Q: What does r²SCAN give for InRh2Nb2 (No. 127)?
A: The ε2^inter(3 eV) is 20 and the ε2^inter(5 eV) is 15.

Task: estimate the r²SCAN result for Ga6PuPa (No. 187).
Answer: ε2^inter(3 eV) 20 and ε2^inter(5 eV) 12

Task: estimate the r²SCAN result for Rh4Ni2Hf2C (No. 139).
Answer: ε2^inter(3 eV) 20 and ε2^inter(5 eV) 13

Q: What does r²SCAN give for Pt2Y7Se2 (No. 44)?
A: The ε2^inter(3 eV) is 6.7 and the ε2^inter(5 eV) is 8.1.

Task: estimate the r²SCAN result for Pt2Rh2La3Ge4 (No. 71).
Answer: ε2^inter(3 eV) 12 and ε2^inter(5 eV) 8.5

Q: What does r²SCAN give for Zn2Au4Sr3 (No. 12)?
A: The ε2^inter(0.5 eV) is 68, the ε2^inter(0.75 eV) is 38, the ε2^inter(1 eV) is 23, the ε2^inter(1.25 eV) is 16, the ε2^inter(1.5 eV) is 14 and the ε2^inter(2 eV) is 12.

Q: What does r²SCAN give for Rh2LaAsP (No. 129)?
A: The ε2^inter(0.5 eV) is 62, the ε2^inter(0.75 eV) is 39, the ε2^inter(1 eV) is 27, the ε2^inter(1.25 eV) is 23, the ε2^inter(1.5 eV) is 19 and the ε2^inter(2 eV) is 14.

Q: What does r²SCAN give for AgCu5 (No. 47)?
A: The ε2^inter(0.5 eV) is 29, the ε2^inter(0.75 eV) is 6.7, the ε2^inter(1 eV) is 2.4, the ε2^inter(1.25 eV) is 1.2, the ε2^inter(1.5 eV) is 0.77 and the ε2^inter(2 eV) is 6.7.

Task: estimate the r²SCAN result for RuYP (No. 62).
Answer: ε2^inter(0.5 eV) 20, ε2^inter(0.75 eV) 29, ε2^inter(1 eV) 33, ε2^inter(1.25 eV) 25, ε2^inter(1.5 eV) 22 and ε2^inter(2 eV) 13

Q: What does r²SCAN give for PdIrRh6 (No. 12)?
A: The ε2^inter(0.5 eV) is 241, the ε2^inter(0.75 eV) is 119, the ε2^inter(1 eV) is 75, the ε2^inter(1.25 eV) is 57, the ε2^inter(1.5 eV) is 46 and the ε2^inter(2 eV) is 30.

Q: What does r2SCAN+rVV10 give for Y5PSe5 (No. 12)?
A: The ε2^inter(3 eV) is 2.0 and the ε2^inter(5 eV) is 7.7.

Q: What does r²SCAN give for AgCu3 (No. 139)?
A: The ε2^inter(3 eV) is 6.0 and the ε2^inter(5 eV) is 5.1.

Task: estimate the r²SCAN result for Cu2Pd9Hf (No. 123).
Answer: ε2^inter(3 eV) 12 and ε2^inter(5 eV) 7.4

Q: What does r²SCAN give for AuPdScY (No. 38)?
A: The ε2^inter(3 eV) is 7.5 and the ε2^inter(5 eV) is 6.3.

Q: What does r²SCAN give for AlNi2P (No. 14)?
A: The ε2^inter(0.5 eV) is 43, the ε2^inter(0.75 eV) is 29, the ε2^inter(1 eV) is 24, the ε2^inter(1.25 eV) is 24, the ε2^inter(1.5 eV) is 22 and the ε2^inter(2 eV) is 20.

Task: estimate the r²SCAN result for SnAl4Ag3Ca2 (No. 115).
Answer: ε2^inter(0.5 eV) 92, ε2^inter(0.75 eV) 44, ε2^inter(1 eV) 18, ε2^inter(1.25 eV) 11, ε2^inter(1.5 eV) 11 and ε2^inter(2 eV) 22